DFT results

With r2SCAN+rVV10, we obtain for a Cl atom (bonded to Si; accepting an H bond from N; one of 2 alike) of intact adsorbed SiH2Cl2 on AlN(10-10) fully covered with Al-OH and N-H groups (one OH per top Al, one H per top N) (coverage 1.08 per nm²) (remark: the surface is metastable, as it has a lower form) a d_Cl-Si of 2.26 Å, a d(H···A) of the H-bond accepted from N of 2.48 Å and a height above the topmost non-hydrogen atom of the adsorbate-free surface of 1.6 Å.